Computed values

| Formula | Symmetry | Method | Result |
|---|---|---|---|
| tetragonal V3Be2 | #127 | DFT-r2SCAN | largest atom-resolved magnetic moment 0.83 μ_B; magnetic polarization J 0.00 T; abs((N_↑ − N_↓)/(N_↑ + N_↓)) at EF 0.0 %; ferromagnetic stabilization energy relative to the lowest competing magnetic order -10 meV per magnetic atom |
| PdSn3 | Cmce | DFT-PBE | net magnetic moment μ 0.0 μB/atom |
| monoclinic WTe2O7 | #13 | the learned potential PET-MAD, at its own relaxed structure and not DFT's | equilibrium volume predicted by a machine-learned interatomic potential 15.27 Å3/atom; MLIP formation energy (MLIP-relaxed structures) -1.448 eV/atom; MLIP energy above competing phases (MLIP-relaxed structures) 89 meV atom⁻¹ |
| trigonal Ti3PO2 | #164 | DFT-r2SCAN | mass density 4.91 g/cm3; formation energy ΔEcp relative to the most competing phases 360 meV atom⁻¹; cohesion energy 5.81 eV/atom; D(EF) 0.49 per eV per atom |